DFT results

DFT (r2SCAN) gives Co3AgCu4In4 [P3m1] a magnetic moment per atom of 0.37 μB/atom. hybrid DFT (HSE06) gives MnSnPAs [No. 24] (remark: not the ground state; doubtful: the result may owe much to the strain of another method's geometry) a magnetic moment per atom of 1.18 μB/atom. TPSS predicts that Fe2ZnSi [No. 123] has a magnetic moment per atom of 0.36 μB/atom. DFT (r2SCAN) gives Ca2CoNi3 [No. 12] a magnetic moment per atom of 0.00 μB/atom. hybrid DFT (HSE06) predicts that BaIrGeO6 [No. 149] (+2% biaxial strain parallel to (0001), zero out-of-plane strain) has a magnetic moment per atom of 0.33 μB/atom. DFT (r2SCAN) predicts that NaRuBiSbO6 [No. 146] (+2.4% biaxial strain parallel to (0001), zero out-of-plane strain) has a magnetic moment per atom of 0.10 μB/atom. DFT (r2SCAN) predicts that Mn2IrCo3Ga2 [No. 115] has a magnetic moment per atom of 1.13 μB/atom. AM05 gives TiMnFe4 [F-43m] a magnetic moment per atom of 1.61 μB/atom.